First-principles data

DFT-PBEsol predicts that RbPbI2Br in P4/mmm has an enthalpy of formation of -1.18 eV/atom.

DFT-PBEsol gives Sc4InAl2GaN8 in P2/m (+2% uniaxial strain along [010], other dimensions held) (remark: doubtful) an average electron effective mass of 0.28 m₀.

In the lab, LaAlO3 (perovskite, R-3c) shows a band gap of 5.6 eV. LAK predicts that cubic LaAlO3 in Pm-3m has a calculated energy gap of 4.11 eV.

DFT (LDA) gives tetragonal ordered Hf0.5Ti0.5N in P4/nmm, no. 129 a DOS near E_F (about ±0.2 eV) of 0.399 states/eV per atom.

DFT (LDA) predicts that rhombohedral Sc3InAlN5 in R3m, no. 160 has an average electron effective mass of 0.46 m₀.

PBE+D3(BJ) gives rhombohedral SrSbSe3 in R-3, no. 148 a density of 4.696 g/cm³, an average nearest-neighbour interatomic distance of 2.637 angstrom, an a of 7.185 angstrom, a c lattice constant of 21.18 angstrom and an average Sr-site bond length (6 nearest neighbors) of 3.155 angstrom.

PET-OMat-S (machine-learned potential) predicts that trigonal TiMoN2 in P-3m1, no. 164 has a B_0 of 299 GPa.

GFN1-xTB (tight binding) gives orthorhombic W6Ag in Fmmm, no. 69 ((100)-plane biaxial strain: +1.6%) an energy relative to the unstrained structure of 7.027 meV atom⁻¹ and an average in-plane normal stress (+ tensile, − compressive) of 3.848 GPa.